DFT results

DFT-r2SCAN gives an In atom (bonded to 6 O; 2.97 Å from the defect) at interstitial H (charge -1; as H on metal; nearest metals In at 1.8 Å, In at 1.9 Å, In at 3.0 Å, In at 3.1 Å and In at 3.1 Å) in amorphous In-Ga oxide (In:Ga = 3:1) (remark: not checked against measurements; a learned potential made the glass; usually not the lowest form at this charge; without the cell's charged background, about 0.2 eV higher per unit of positive charge; with the core hole its sign may differ) an In 1s BE shift (initial state only) vs. mean In BE of the defect-free film of -0.25 eV and an In 1s BE shift (initial state only, same atom, defective minus pristine) of -0.18 eV.

DFT-r2SCAN gives an In atom (bonded to 5 O; 3.99 Å from the defect) at interstitial H (charge +1; as a hydroxyl; nearest metals Zn at 2.5 Å, In at 2.6 Å, In at 2.7 Å, Zn at 2.9 Å and In at 3.1 Å) in amorphous multicomponent oxide with In, Ga and Zn cations in a mole ratio of 2:1:2 (remark: not checked against measurements; a learned potential made the glass; without the cell's charged background, about 0.2 eV higher per unit of positive charge; with the core hole its sign may differ) an In 1s BE shift (initial state only) vs. mean In BE of the defect-free film of 0.19 eV and an In 1s BE shift (initial state only, same atom, defective minus pristine) of -0.08 eV.

DFT-r2SCAN gives an In atom (bonded to 6 O; to 5 O without the defect; 2.99 Å from the defect) at an O vacancy (charge +2; the missing O was bonded to 4 In; nearest metals In at 2.2 Å, In at 2.4 Å, In at 2.5 Å, In at 2.5 Å and In at 3.0 Å) in amorphous multicomponent oxide with In, Ga and Zn cations in a mole ratio of 3:2:1 (remark: not checked against measurements; a learned potential made the glass; without the cell's charged background, about 0.2 eV higher per unit of positive charge; with the core hole its sign may differ) an In 1s BE shift (initial state only) vs. mean In BE of the defect-free film of -0.31 eV and an In 1s BE shift (initial state only, same atom, defective minus pristine) of -0.50 eV.

DFT-r2SCAN predicts that an In atom (bonded to 5 O; 3.26 Å from the defect) at an O vacancy holding one H (charge +1; as H on metal; the missing O was bonded to 1 In and 3 Zn; nearest metals Zn at 1.7 Å, In at 1.9 Å, Zn at 2.2 Å, Zn at 2.7 Å and In at 3.3 Å) in amorphous indium zinc oxide with an atomic In:Zn ratio of 1:2 (remark: not checked against measurements; a learned potential made the glass; without the cell's charged background, about 0.2 eV higher per unit of positive charge; with the core hole its sign may differ) has an In 1s BE shift (initial state only) vs. mean In BE of the defect-free film of 0.34 eV and an In 1s BE shift (initial state only, same atom, defective minus pristine) of 0.19 eV.